Simulation summary

Crystal & Space group & Functional & Result & measured \\
\hline
In$_{2}$Ga$_{4}$O$_{9}$ (indium gallium oxide) & C2/c, monoclinic & r²SCAN & density 6.79 g/cm³; cohesive energy 4.73 eV/atom & - \\
H2 K1 O4 V1 & Fdd2, orthorhombic & r²SCAN & density 2.41 g/cm³; energy above competing phases 18 meV/atom; cohesive energy 4.66 eV/atom & - \\
Bi1 Sb1 Se2 Te1 & P2$_{1}$/m, monoclinic & r2SCAN+rVV10 & density 6.80 g/cm³; energy above competing phases 42 meV/atom; cohesive energy 2.93 eV/atom & - \\
CICl3 & R3m & r2SCAN+D4 & density 2.55 g/cm³; energy above competing phases 212 meV/atom & - \\
Rb$_{2}$AgAs (rubidium silver arsenide) & Cmcm, orthorhombic & r2SCAN+rVV10 & density 4.58 g/cm³; cohesive energy 2.44 eV/atom & - \\
Ca1 P2 Se6 Sn1 & P2$_{1}$, monoclinic & r²SCAN & density 4.45 g/cm³; energy above competing phases 12 meV/atom; cohesive energy 3.39 eV/atom & - \\
Sc$_{2}$HfZrSb$_{2}$ (scandium hafnium zirconium antimonide) & P$\bar{4}$m2, tetragonal & r²SCAN & density 7.25 g/cm³; energy above competing phases 17 meV/atom; cohesive energy 5.00 eV/atom; states at Fermi level 0.86 per eV per atom & - \\
NaRuAlH$_{6}$ (sodium ruthenium aluminum hydride) & F$\bar{4}$3m, cubic & r²SCAN & density 3.79 g/cm³; cohesive energy 2.93 eV/atom & - \\
Ag$_{3}$O (silver oxide) & P6$_{3}$/mcm, hexagonal & r²SCAN & density 9.14 g/cm³; energy above competing phases 189 meV/atom; cohesive energy 2.80 eV/atom; states at Fermi level 0.40 per eV per atom & - \\
rutile SnO2 & P42/mnm & r²SCAN & density 6.90 g/cm³; cohesive energy 4.85 eV/atom & density 6.99 g/cm³ (cassiterite, pure material), cohesive energy 330 kcal/mol (atomization energy per formula unit) \\
Ge1 Nb2 O6 & Cc, monoclinic & r²SCAN & density 5.14 g/cm³; energy above competing phases 17 meV/atom; cohesive energy 6.29 eV/atom & - \\
TmMgPb intermetallic & I4/mmm, tetragonal & r²SCAN & density 8.72 g/cm³; energy above competing phases -68 meV/atom; states at Fermi level 0.29 per eV per atom & - \\